{"compound": "AgCu3", "space_group": "#129", "method": "r2SCAN", "density [g/cm³]": 9.59, "energy above competing phases [meV/atom]": 57, "cohesive energy [eV/atom]": 3.58, "states at Fermi level [per eV per atom]": 0.29}
{"compound": "CoScSi", "space_group": "#62", "method": "r2SCAN", "density [g/cm³]": 5.04, "energy above competing phases [meV/atom]": -58, "cohesive energy [eV/atom]": 5.26, "states at Fermi level [per eV per atom]": 0.33}
{"compound": "perovskite-type InSc3B", "method": "r2SCAN", "density [g/cm³]": 4.22, "energy above competing phases [meV/atom]": 83, "cohesive energy [eV/atom]": 4.62, "states at Fermi level [per eV per atom]": 0.83}
{"compound": "BiZrY", "space_group": "#139", "method": "r2SCAN+rVV10", "density [g/cm³]": 8.20, "energy above competing phases [meV/atom]": 53, "cohesive energy [eV/atom]": 5.00, "states at Fermi level [per eV per atom]": 0.80}
{"compound": "Ga2Mg2Se5", "space_group": "#164", "method": "r2SCAN", "density [g/cm³]": 4.51, "energy above competing phases [meV/atom]": 14, "cohesive energy [eV/atom]": 3.46}
{"compound": "Ga8P8PoSe31", "space_group": "#1", "method": "optB86b-vdW", "density [g/cm³]": 4.30, "energy above competing phases [meV/atom]": 37}
{"compound": "MnZn3Hg8Te12", "space_group": "#1", "method": "r2SCAN+rVV10", "density [g/cm³]": 7.20, "energy above competing phases [meV/atom]": 8, "cohesive energy [eV/atom]": 2.13}
{"compound": "Li2TeCl6", "space_group": "P-31m", "method": "r2SCAN+D4", "density [g/cm³]": 2.78, "energy above competing phases [meV/atom]": 10}
{"compound": "VCa2O3", "space_group": "#164", "method": "r2SCAN+U+rVV10", "density [g/cm³]": 4.07, "energy above competing phases [meV/atom]": 24}
{"compound": "monoclinic Cu2SiS3", "space_group": "#9", "method": "r2SCAN", "density [g/cm³]": 4.00, "energy above competing phases [meV/atom]": 6, "cohesive energy [eV/atom]": 4.10, "observed": "density = 3.924 g/cm³ (monoclinic, from X-ray cell)"}
{"compound": "HgSb2O6", "space_group": "#162", "method": "r2SCAN", "density [g/cm³]": 7.48, "energy above competing phases [meV/atom]": -12, "cohesive energy [eV/atom]": 3.76}
{"compound": "SnTa2", "space_group": "#139", "method": "r2SCAN", "density [g/cm³]": 14.03, "energy above competing phases [meV/atom]": 41, "cohesive energy [eV/atom]": 6.43, "states at Fermi level [per eV per atom]": 0.37}
{"compound": "VLa3O6", "space_group": "#36", "method": "r2SCAN", "density [g/cm³]": 5.85, "energy above competing phases [meV/atom]": 68, "cohesive energy [eV/atom]": 6.77}
{"compound": "ZnNiSm4", "space_group": "#216", "method": "r2SCAN", "density [g/cm³]": 7.83, "states at Fermi level [per eV per atom]": 0.76}
{"compound": "Ga3ScN4", "space_group": "#8", "method": "r2SCAN", "density [g/cm³]": 5.31, "energy above competing phases [meV/atom]": 135, "cohesive energy [eV/atom]": 4.86}
{"compound": "PdRhB", "space_group": "#11", "method": "r2SCAN+rVV10", "density [g/cm³]": 10.16, "energy above competing phases [meV/atom]": 15, "cohesive energy [eV/atom]": 5.86, "states at Fermi level [per eV per atom]": 0.35}